Computed values

At the r2SCAN+rVV10 level, one Ar atom in MgAl₂O₄ in non-crystalline form (at one cell's bottleneck, in a ring of 4 Al, 1 Mg and 5 O atoms, centred 1.29 Å from the nearest atom of the undisturbed glass, closest contact Ar to Al 2.23 Å) (remark: a learned potential made the glass; bonds of the glass change; a lower path may be missing) shows a length of the jump through the saddle point of 3.6 Å, a maximum net displacement of a glass atom in the jump over the barrier of 1.1 Å, a hopping barrier for that one jump from its shallower minimum, using coarser settings of 1.04 eV and an ETS − E(deeper site) for that single hop at coarser settings of 2.30 eV.

At the r2SCAN+rVV10 level, one He atom in amorphous Si₄₀O₇₀ cell representing SiOₓ at x = 1.75 (at one cell's bottleneck, in a ring of 8 Si and 7 O atoms, centred 2.25 Å from the nearest atom of the undisturbed glass, closest contact He to O 2.35 Å) (remark: the glass is a bond-switching model) shows a length of the jump through the saddle point of 4.3 Å, a maximum net displacement of a glass atom in the jump over the barrier of 0.1 Å, a hopping barrier for that one jump from its shallower minimum, using coarser settings of 0.07 eV and an ETS − E(deeper site) for that single hop at coarser settings of 0.26 eV.

At the r2SCAN+rVV10 level, one He atom in GeSe₂ in non-crystalline form (diffusion bottleneck in a single cell, its center 2.31 Å from the closest atom of the guest-free glass, closest contact d(He–Se) = 2.67 Å) (remark: a learned potential made the glass) shows a length of the jump through the saddle point of 4.5 Å, a maximum net displacement of a glass atom in the jump over the barrier of 1.9 Å, a hopping barrier for that one jump from its shallower minimum, using coarser settings of 0.24 eV and an ETS − E(deeper site) for that single hop at coarser settings of 0.45 eV.

At the r2SCAN+rVV10 level, one N2 molecule in TiO₂ in non-crystalline form (at one cell's bottleneck, in a ring of 7 Ti and 7 O atoms, centred 0.75 Å from the nearest atom of the undisturbed glass, closest contact N to O 2.07 Å) (remark: a learned potential made the glass; bonds of the glass change; a lower path may be missing) shows a length of the jump through the saddle point of 3.6 Å, a maximum net displacement of a glass atom in the jump over the barrier of 0.8 Å, a hopping barrier for that one jump from its shallower minimum, using coarser settings of 0.78 eV and an ETS − E(deeper site) for that single hop at coarser settings of 1.43 eV.

At the r2SCAN+rVV10 level, one N2 molecule in GeSe in non-crystalline form (at one cell's bottleneck, in a ring of 11 Ge and 5 Se atoms, centred 1.8 Å from the nearest atom of the undisturbed glass, closest contact N to Se 2.88 Å) (remark: a learned potential made the glass; the top is approximate, as no saddle converged) shows a length of the jump through the saddle point of 4.6 Å, a maximum net displacement of a glass atom in the jump over the barrier of 0.8 Å, a hopping barrier for that one jump from its shallower minimum, using coarser settings of 0.43 eV and an ETS − E(deeper site) for that single hop at coarser settings of 1.13 eV.